Formula; Case; Functional; Remark; Proposed-path E_max relative to infinitely separated product adsorbates [eV]
dissociation of adsorbed O3 into adsorbed O2 and O on Ru(0001) with 1.3 preadsorbed ethylbenzene molecules per nm²; 1.59 nm² cell, PhEt: ethylbenzene; r²SCAN+rVV10//rev-vdW-DF2; "the same calculation in rev-vdW-DF2 missed its lab check on clean surfaces' barriers; an adsorbed state may be short-lived; no saddle, as the path falls straight to the products; a reactant or product has no intact minimum"; 3.26